Within transition-state theory on r²SCAN+rVV10, the etch step (*O)2SiF2 + CF2(g) → (*O)SiF2-CF2-*O (CF2 inserting into the Si-O back bond; once the site has reacted with 1 HF) on amorphous SiO2 surface bearing 4.1 OH per square nanometer (at a site with one Si that starts bonded to F at 1.57, F at 1.58, O at 1.59 and O at 1.61 Å, whose 1.61 Å bond breaks, 1.45 nm² cell) (remark: this method missed its lab check on barriers; one patch of a glass that a learned potential made; one site of one small amorphous model; the surface is metastable, as it has a lower form) is found to have a log10 of the rate of crossing the barrier in s⁻¹ (from the gas at 1 Torr, per free site, 25 °C) of -3.9, a log10 of the rate of crossing the barrier in s⁻¹ (from the gas at 1 Torr, per free site, 250 °C) of -1.8, a log10 of the rate of crossing the barrier in s⁻¹ (from the gas at 1 Torr, per free site, 600 °C) of -0.6, a log10 of the rate constant of crossing the barrier in s⁻¹ (from the adsorbed state, 25 °C) of 1.3, a log10 of the rate constant of crossing the barrier in s⁻¹ (from the adsorbed state, 250 °C) of 5.6 and a log10 of the rate constant of crossing the barrier in s⁻¹ (from the adsorbed state, 600 °C) of 7.8.

An O atom (bonded to 3 In; to 3 In and 1 Ga without the defect; 1.54 Å from the defect) at interstitial H (charge +1; as a hydroxyl; nearest metals Ga at 2.3 Å, Ga at 2.5 Å, In at 2.7 Å, In at 3.1 Å and In at 3.3 Å) in non-crystalline In-Ga oxide of metal composition In:Ga = 2:1 was studied in HSE06 on r²SCAN geometries (remark: such values missed their lab check; a learned potential made the glass; includes a lasting rearrangement of the glass; the sign means little, as η is near 1), where its quadrupole coupling C_Q of ¹⁷O equals 2.25 MHz.

V_Ru in CsCl-type ruthenium aluminide was studied in r²SCAN (remark: not checked against measurements), where its relaxation volume equals -1.5 Å³, its slope of the formation energy with tensile biaxial strain in the (001) plane equals 22 meV/% and its slope of the formation energy with tensile strain under uniaxial stress along [100] equals 7 meV/%.

Within DD-RSH-CAM, Fe_Al in ScAl7N8 in Cm (an ordered alloy, on the 2a site with 4 N neighbours at a mean 1.91 Å) is found to have a distance from the Fe atom to its nearest neighbour, N (charge +2) of 1.89 Å, a displacement of the Fe atom from the lattice site (charge +2) of 0.10 Å, a distance from the Fe atom to its nearest neighbour, N (charge +1) of 1.92 Å, a displacement of the Fe atom from the lattice site (charge +1) of 0.07 Å, a distance from the Fe atom to its nearest neighbour, N (charge 0) of 1.94 Å and a displacement of the Fe atom from the lattice site (charge 0) of 0.00 Å.

Within HSE, an O vacancy with added H near the interface of SiO2 on 4H-SiC(11-20) (0.6 Å into the amorphous SiO2 from interface 1) (remark: one site in one model; the passivant doesn't stay bonded at the defect) is found to have a net spin moment (charge state +1) of 0.00 μB, a length of the H atom's shortest bond, to O (charge state +1) of 1.003 Å and an intrinsic atomic orbital (IAO) charge of the H atom (charge state +1) of 0.40 e.

an unsupported 8-cation-layer Hf0.5Zr0.5O2 (-101) slab cleaved from the monoclinic P21/c phase (Hf and Zr in alternate planes, 2×1 cell, bare) was studied in r²SCAN+rVV10 (remark: not checked against measurements), where its mean bond length in cation layer 1 (counted from the surface, mean of both faces) equals 2.036 Å, its mean bond length in cation layer 2 (counted from the surface, mean of both faces) equals 2.132 Å, its mean bond length in cation layer 3 (counted from the surface, mean of both faces) equals 2.154 Å and its mean bond length in cation layer 4 (counted from the surface, mean of both faces) equals 2.133 Å.

Within optB88-vdW//PBE0-D3(BJ), the gas-phase reaction MoHCp(CO)3 → MoH(CO)3 + Cp (remark: not checked against measurements) is found to have a reaction enthalpy at 298 K of 458.6 kJ/mol.

Within LAK on r²SCAN geometries, an In atom (bonded to 6 O; 3.65 Å from the defect) at an O vacancy holding two H (charge 0; as two H on metals; the missing O was bonded to 1 In and 2 Zn; nearest metals Zn at 2.2 Å, In at 2.2 Å, Zn at 2.4 Å, In at 2.9 Å and Zn at 3.2 Å) in a-InGaZnO (In:Ga:Zn = 2:1:3) (remark: such values missed their lab check, which had only other elements; a learned potential made the glass) is found to have a quadrupole coupling C_Q of ¹¹⁵In of -213 MHz.